DFT results

(111) L12-ordered Au3Cu surface, 6.9 Å slab by PW91 (remark: doubtful: it includes the strain energy of another functional's geometry) => surface energy 0.72 J/m2
(110) MoW6 surface (space group C2/m), 13.0 Å slab by DFT-PBE (remark: doubtful: it includes the strain energy of another functional's geometry) => surface energy 3.45 J/m2
(100) N5Sc4Y surface (space group C2/m), 14.1 Å slab by MACE-MPA-0 (machine-learned potential) => surface energy 2.56 J/m2
(100) As2CuGd surface (space group P4/nmm), 5.9 Å slab by DFT-PBE => surface energy 1.14 J/m2
(001) face-centered cubic lanthanum metal surface, 12.8 Å slab by DFT-r2SCAN => surface energy 0.72 J/m2
(11-20) ordered Sc0.25In0.5Ga0.25N surface (space group R-3m), 8.0 Å slab by DFT (LDA) (remark: doubtful: it includes the strain energy of another functional's geometry) => surface energy 2.07 J/m2
(10-10) 2H-CuGaO2 surface, 5.2 Å slab by SevenNet-0 (machine-learned potential) => surface energy 0.55 J/m2
(0001) ilmenite-type cobalt titanium trioxide surface, 9.3 Å slab by SevenNet-0 (machine-learned potential) => surface energy 0.61 J/m2
(110) ordered Ba0.5Sr0.5O surface (space group P4/mmm), 8.0 Å slab by DFT-PBEsol => surface energy 0.41 J/m2
GaBNSb (space group P3m1), (11-20) surface, 5.2 Å film by DFT-PBEsol => surface energy 0.40 J/m2
(11-20) CoCu surface (space group P-6m2), 6.1 Å slab by DFT-PBE (remark: doubtful: it includes the strain energy of another functional's geometry) => surface energy 2.43 J/m2
zinc-blende ZnSe (space group F-43m), (110) surface, 8.0 Å film by DFT-PBEsol => surface energy 0.41 J/m2 [experimental value: surface energy 0.6 J/m² ((110) face, fracture energy, fracture experiments)]
(11-20) ordered Hg0.4Zn0.6S0.8Se0.2 surface (space group R3m), 7.9 Å slab by PET-OMAD-S (machine-learned potential) => surface energy 0.28 J/m2
(010) Ni2Pd3PtSi3 surface (space group Amm2), 10.6 Å slab by DFT-PBEsol => surface energy 2.14 J/m2
(100) CaMnSi surface (space group P4/nmm), 9.8 Å slab by DFT-PBE => surface energy 1.24 J/m2
gray antimony (Sb), (0001) surface, 14.7 Å slab by PBE+D4 (remark: doubtful: it includes the strain energy of another functional's geometry) => surface energy 0.39 J/m2
(110) GaLiMg2 surface (space group Fm-3m), 4.6 Å slab by DFT-r2SCAN (remark: doubtful: it includes the strain energy of another functional's geometry) => surface energy 0.67 J/m2
bcc Fe (space group Im-3m), (110) surface, 9.8 Å film by DFT-PBE (remark: doubtful: it includes the strain energy of another functional's geometry) => surface energy 2.54 J/m2 [experimental value: Fe (Im-3m): mean surface energy 2.1 J/m² (generally measured just below the melting point)]
(11-20) ordered Ga0.2Al0.8As surface (space group R3m), 4.1 Å slab by MACE-MPA-0 (machine-learned potential) => surface energy 0.61 J/m2
(100) Cu2Sb2Sr surface (space group P4/nmm), 6.8 Å slab by DFT-r2SCAN => surface energy 0.64 J/m2
europium sulphide (EuS) (space group Fm-3m), (001) surface, 11.4 Å slab by SevenNet-0 (machine-learned potential) => surface energy 0.42 J/m2
W3Mo4 (space group C2/m), (001) surface, 5.2 Å film by PET-MAD-S 1.6 (machine-learned potential) => surface energy 3.46 J/m2
scandium sesquioxide (Sc2O3) (space group R3m), (11-20) surface, 10.2 Å slab by PW91 (remark: doubtful: it includes the strain energy of another functional's geometry) => surface energy 0.77 J/m2
(100) CaBe2Ge2-type As2LaNi2 surface, 8.5 Å slab by PET-OMat-S (machine-learned potential) => surface energy 0.88 J/m2
(11-20) ordered In0.4Ga0.4Al0.2As surface (space group R3m), 6.2 Å slab by PET-OMAD-S (machine-learned potential) => surface energy 0.61 J/m2
vanadium(IV) oxide(R), (001) surface, 5.7 Å slab by PBE+U (remark: doubtful: it includes the strain energy of another functional's geometry) => surface energy 0.52 J/m2
(11-20) ordered In0.5Al0.5N surface (space group P3m1), 5.0 Å slab by DFT-PBEsol => surface energy 1.68 J/m2
(10-10) MoRe surface (space group R-3m), 6.4 Å slab by PET-OMat-S (machine-learned potential) => surface energy 2.89 J/m2
(110) Al3Rh surface (space group P4/mmm), 10.1 Å slab by DFT-PBE => surface energy 1.47 J/m2
(100) ordered W0.5Mo0.5Si2 surface (space group Cmmm), 11.4 Å slab by DFT-PBE => surface energy 2.24 J/m2
(001) B20 cobalt monosilicide surface, 6.7 Å slab by DFT (LDA) (remark: doubtful: it includes the strain energy of another functional's geometry) => surface energy 2.36 J/m2
(110) zinc-blende gallium monoarsenide surface (space group F-43m), 4.1 Å slab by MACE-MPA-0 (machine-learned potential) => surface energy 0.53 J/m2 [experimental value: surface energy 0.87 J/m² ((110) face, fracture energy, fracture experiments)]